Simulation summary

- the gas-phase oxidative addition Pt(CH2CHCH2)2 + CH3CH2I → Pt(CH2CHCH2)2(C2H5)I: ωB97M-V//ωB97X-D3(BJ) Eckart κ(T) for the highest transition state at T = 100 °C 1, Eckart κ(T) for the highest transition state at T = 200 °C 1, Eckart κ(T) for the highest transition state at T = 300 °C 1, Eckart κ(T) for the highest transition state at T = 400 °C 1
- gas-phase oxidative addition of HF to Ru(CO)<sub>4</sub> to form RuHF(CO)<sub>4</sub>: ωB97M-V//ωB97X-D3(BJ) Eckart κ(T) for the highest transition state at T = 100 °C 3.6, Eckart κ(T) for the highest transition state at T = 200 °C 2.1, Eckart κ(T) for the highest transition state at T = 300 °C 1.6, Eckart κ(T) for the highest transition state at T = 400 °C 1.4
- gas-phase oxidative addition of CH<sub>3</sub>CH<sub>2</sub>I to Mo(C<sub>6</sub>H<sub>6</sub>)(CO)<sub>2</sub> to form Mo(C<sub>2</sub>H<sub>5</sub>)(C<sub>6</sub>H<sub>6</sub>)I(CO)<sub>2</sub>: ωB97M-V//ωB97X-D3(BJ) Eckart κ(T) for the highest transition state at T = 100 °C 1.2, Eckart κ(T) for the highest transition state at T = 200 °C 1.1, Eckart κ(T) for the highest transition state at T = 300 °C 1.1, Eckart κ(T) for the highest transition state at T = 400 °C 1
- gas-phase protolysis Pt(MeCp)(CH3)3 + HBr → Pt(MeCp)(CH3)2Br + CH4: ωB97M-V//ωB97X-D3(BJ) Eckart κ(T) for the highest transition state at T = 100 °C 1.7, Eckart κ(T) for the highest transition state at T = 200 °C 1.4, Eckart κ(T) for the highest transition state at T = 300 °C 1.2, Eckart κ(T) for the highest transition state at T = 400 °C 1.2
- B(CH<sub>2</sub>CH<sub>3</sub>)<sub>2</sub>(CH<sub>3</sub>) + Zn(C<sub>2</sub>H<sub>5</sub>)<sub>2</sub> → B(CH<sub>2</sub>CH<sub>3</sub>)<sub>3</sub> + Zn(C<sub>2</sub>H<sub>5</sub>)(CH<sub>3</sub>) (gas-phase ligand exchange): ωB97M-V//ωB97X-D3(BJ) Eckart κ(T) for the highest transition state at T = 100 °C 1, Eckart κ(T) for the highest transition state at T = 200 °C 1, Eckart κ(T) for the highest transition state at T = 300 °C 1, Eckart κ(T) for the highest transition state at T = 400 °C 1
- WO(NH<sub>2</sub>)<sub>3</sub>Cl + NH<sub>3</sub> → WO(NH<sub>2</sub>)<sub>4</sub> + HCl (gas-phase protonolysis): ωB97M-V//ωB97X-D3(BJ) Eckart κ(T) for the highest transition state at T = 100 °C 1, Eckart κ(T) for the highest transition state at T = 200 °C 1, Eckart κ(T) for the highest transition state at T = 300 °C 1, Eckart κ(T) for the highest transition state at T = 400 °C 1
- the gas-phase protolysis TaHCp2(OH)2 + H2O → TaCp2(OH)3 + H2: ωB97M-V//ωB97X-D3(BJ) Eckart κ(T) for the highest transition state at T = 100 °C 2.4, Eckart κ(T) for the highest transition state at T = 200 °C 1.7, Eckart κ(T) for the highest transition state at T = 300 °C 1.4, Eckart κ(T) for the highest transition state at T = 400 °C 1.3
- the gas-phase protolysis MoH(CH3O)Cp2 + CH3OH → Mo(CH3O)2Cp2 + H2: ωB97M-V//ωB97X-D3(BJ) Eckart κ(T) for the highest transition state at T = 100 °C 3.2, Eckart κ(T) for the highest transition state at T = 200 °C 1.9, Eckart κ(T) for the highest transition state at T = 300 °C 1.5, Eckart κ(T) for the highest transition state at T = 400 °C 1.4
- ReF<sub>5</sub> + CH<sub>3</sub>F abstraction channel of the gas-phase ReF<sub>6</sub> + CH<sub>3</sub> reaction: ωB97M-V//ωB97X-D3(BJ) Eckart κ(T) for the highest transition state at T = 100 °C 1.1, Eckart κ(T) for the highest transition state at T = 200 °C 1.1, Eckart κ(T) for the highest transition state at T = 300 °C 1, Eckart κ(T) for the highest transition state at T = 400 °C 1
- the gas-phase abstraction Ru(cod)(CO)3 + H → Ru(cyclo[CH2CH2CHCHCH2CHCHCH])(CO)3 + H2, cod: 1,5-cyclooctadiene: ωB97M-V//ωB97X-D3(BJ) Eckart κ(T) for the highest transition state at T = 100 °C 2.7, Eckart κ(T) for the highest transition state at T = 200 °C 1.9, Eckart κ(T) for the highest transition state at T = 300 °C 1.6, Eckart κ(T) for the highest transition state at T = 400 °C 1.4
- the gas-phase protolysis MoI4 + N2H4 → Mo(NH2NH)I3 + HI: ωB97M-V//ωB97X-D3(BJ) Eckart κ(T) for the highest transition state at T = 100 °C 1, Eckart κ(T) for the highest transition state at T = 200 °C 1, Eckart κ(T) for the highest transition state at T = 300 °C 1, Eckart κ(T) for the highest transition state at T = 400 °C 1
- the gas-phase reaction Hf(CH3O)(MeCp)2(CH3) + cyclo[OSiH2OSiH2] → Hf(OSiH2OSiH2(cyclo[C(CH3)CHCHCHCH]))(CH3O)(MeCp)(CH3), second reactant: a molecular model of a siloxane ring of two Si; surface modeled: silica: ωB97M-V//ωB97X-D3(BJ) Eckart κ(T) for the highest transition state at T = 100 °C 1, Eckart κ(T) for the highest transition state at T = 200 °C 1, Eckart κ(T) for the highest transition state at T = 300 °C 1, Eckart κ(T) for the highest transition state at T = 400 °C 1